Simulation summary

| Crystal | Space group | Functional | Result |
|---|---|---|---|
| tetragonal Bi2Ba3O7 | I4/mmm | r²SCAN | avg. Bader charge (Ba) 1.58 e; avg. Bader charge (Bi) 2.20 e; avg. Bader charge (O) -1.31 e |
| Ho5Co2Bi | I4/mcm | r²SCAN | Ho 5d orbital occupancy per atom 2.1; DOS-weighted average of E − EF over occupied Ho 5d states -1.73 eV; Co 3d orbital occupancy per atom 7.9; DOS-weighted average of E − EF over occupied Co 3d states -1.69 eV; Bi 6s orbital occupancy per atom 1.6; DOS-weighted average of E − EF over occupied Bi 6s states -11.41 eV |
| monoclinic PtCo3Fe | P21/m | r²SCAN | resistivity–mean free path product along the worst axis 13.0 ×10⁻¹⁶ Ω m²; spin polarisation of the current 66 % |
| orthorhombic Cu3SeS | Ama2 | r²SCAN | Cu 3d orbital occupancy per atom 9.7; DOS-weighted average of E − EF over occupied Cu 3d states -2.43 eV; Se 4p orbital occupancy per atom 4.9; DOS-weighted average of E − EF over occupied Se 4p states -3.52 eV; S 3p orbital occupancy per atom 5.0; DOS-weighted average of E − EF over occupied S 3p states -4.43 eV |
| rhombohedral MnAg2SrCl6 | R-3 | r²SCAN+U+rVV10 | formation energy from the elements -1.54 eV per atom |
| rhombohedral La8SiTe4S3 | R-3m | r²SCAN+rVV10 | mean interband ε″ (800–2500 nm) 17 |
| tetragonal ZnIr2Zr | P4/mmm | r²SCAN | density of states at the Fermi energy including spin-orbit interaction 0.21 per eV per atom; SOC-corrected cohesive energy 5.68 eV per atom |
| orthorhombic SnInBa2S5 | Cmc21 | HSE | calculated band-gap energy 0.00 eV |
| orthorhombic BiMoTi | Cmcm | r²SCAN+rVV10 | ωp 3.42 eV; root-mean-square Fermi velocity 3.15 ×10⁵ m/s; figure of merit ρ0λ 15.3 ×10⁻¹⁶ Ω m²; ωp,min 0.89 eV; maximum plasma frequency 4.16 eV; ρλ along the most favorable axis 10.4 ×10⁻¹⁶ Ω m² |
| orthorhombic NiBaGe | Pnma | r²SCAN | C11 65.4 GPa; C12 17.2 GPa; C13 33.1 GPa; C22 150 GPa; C23 20.6 GPa; C33 74.7 GPa |
| monoclinic U2CeO7 | C2/m | r²SCAN+U | energy separation to the next valence band of the same spin 0.00 eV |
| trigonal Rh2Ba3H12 | P-3m1 | r²SCAN | distance to the convex hull 0.0 meV/atom; E_coh per atom 3.25 eV per atom; density ρ 4.55 g/cm³ |
| cubic Ni20Mn3P6 | Fm-3m | r²SCAN | ωp 1.51 eV; root-mean-square Fermi velocity 2.21 ×10⁵ m/s; figure of merit ρ0λ 51.2 ×10⁻¹⁶ Ω m²; spin polarisation of the current 38 % |
| tetragonal GaLa2CaN | P4/mmm | r²SCAN+rVV10 | spectral reflectance R(λ) at 450 nm 46 %; spectral reflectance R(λ) at 550 nm 48 %; spectral reflectance R(λ) at 633 nm 48 %; spectral reflectance R(λ) at 650 nm 47 % |
| monoclinic Ir6WV3 | P21/m | r²SCAN | V 3d orbital occupancy per atom 3.9; DOS-weighted average of E − EF over occupied V 3d states -2.10 eV; W 5d orbital occupancy per atom 5.0; DOS-weighted average of E − EF over occupied W 5d states -3.02 eV; Ir 5d orbital occupancy per atom 7.9; DOS-weighted average of E − EF over occupied Ir 5d states -3.60 eV |
| tetragonal RuMnTiGe | I-4m2 | r²SCAN | density of electronic states at εF 0.29 per eV per atom |